ordered Cd$_{0.25}$Zn$_{0.75}$Te [Amm2] by HSE06@PBE => theoretical energy band gap 1.63 eV
Er$_{3}$V$_{2}$C$_{6}$ [P6$_{3}$/m] by PBE => mean atomic volume 13.3 Å^3/atom
cubic SrZrO$_{3}$ [Pm$\bar{3}$m], external pressure of 2.5 GPa by GW (G₀W₀@PBE) => theoretical minimum direct band gap 5.250 eV
ordered Mg$_{0.25}$Hg$_{0.75}$Se$_{0.25}$Te$_{0.75}$ [P4/mmm] by PBEsol => mean atomic volume 25.9 Å^3/atom